Computed values

| Crystal | Case | Theory | Remark | Energy change on moving the solute from a substitutional site in bulk RuAl to the segregation site [eV] |
|---|---|---|---|---|
| S substituting for Ru at the Σ7 (321)[-111] symmetric tilt grain boundary in CsCl-type RuAl | substituting for Ru 1.3 Å from the boundary plane, one solute atom per 1.00 nm² | r²SCAN | not checked against measurements; the solute relaxes over 1 Å off that site | -1.04 |